DFT results

1. unsaturated As bond with As, Ga and In back-bonds, one each, near the interface of Al2O3 on As-terminated In0.5Ga0.5As(001), 1.4 Å into the In0.5Ga0.5As from interface 2, the lower As-terminated (001) face of In0.5Ga0.5As against Al2O3, total charge 0, reaction: As-H + H′2 → As-H′ + HH′: r²SCAN+rVV10 (remark: one path at one site in one model; an end point may not be fully relaxed; the path dips below its start; not checked against measurements) reaction energy (final less initial state) 0.00 eV
2. near-interface Si dangling bond backed by three Si, HfSiO4 on Si(001), 0.6 Å into the Si from interface 1, the upper (001) face of Si against HfSiO4, total charge 0, reaction: Si• + H2S → Si-SH + H: r²SCAN (remark: one path at one site in one model; the released atom ends up bonded, not free; an end point may not be fully relaxed; the path dips below its start; not checked against measurements) reaction energy (final less initial state) 0.20 eV
3. dangling bond of N3≡Ga• type near the SiO2 interface with both polar faces of GaN, 0.7 Å into the GaN from interface 1, the Ga face, (0001), of GaN against SiO2, total charge 0, reaction: among the atoms of Ga-F + H2O, a step that breaks Ga-F, Ga-O and Ga-O and forms Ga-O, Ga-O and Ga-F: HSE (remark: one path at one site in one model; not checked against measurements) reaction energy (final less initial state) -1.47 eV
4. a Si dangling bond (backed by three O) near the interface of SiO2 on Si0.75Ge0.25(110) strained to Si, 4.3 Å into the amorphous SiO2 from interface 2, total charge 0, reaction: Si• + HCl → Si-Cl + H: r²SCAN+rVV10 (remark: one path at one site in one model; an end point may not be fully relaxed; not checked against measurements) reaction energy (final less initial state) -0.84 eV
5. intact Si-N bond near the Si3N4/Si interface on the (001) face, 1.7 Å into the amorphous Si3N4 from interface 2, total charge 0, reaction: among the atoms of Si-N + H2, a step that breaks H-H and forms Si-H and N-H: r²SCAN (remark: one path at one site in one model; not checked against measurements) reaction energy (final less initial state) 1.29 eV
6. a Ge dangling bond (backed by two O and one Ge) near the interface of GeO2 on Ge(001) (model 2), 1.1 Å into the amorphous GeO2 from interface 1, total charge 0, reaction: Ge-H + H2O → Ge-OH + H2: HSE (remark: one path at one site in one model; an end point may not be fully relaxed; the path dips below its end; not checked against measurements) reaction energy (final less initial state) 0.40 eV
7. Si dangling bond back-bonded to two Si and one O near the HfO2/Si(001) interface, 0.4 Å into the Si from interface 1, the upper (001) face of Si against HfO2, total charge 0, reaction: Si-F + H2O → Si-OH + HF: HSE (remark: one path at one site in one model; an end point may not be fully relaxed; not checked against measurements) reaction energy (final less initial state) 0.68 eV
8. near-interface Ge dangling bond backed by three Ge, Al2O3 on Ge(001), 0.7 Å into the Ge from interface 1, the upper (001) face of Ge against Al2O3, total charge 0, reaction: Ge-H + H2O → Ge-OH + H2: HISS (remark: one path at one site in one model; an end point may not be fully relaxed; the path dips below its start; not checked against measurements) reaction energy (final less initial state) 0.23 eV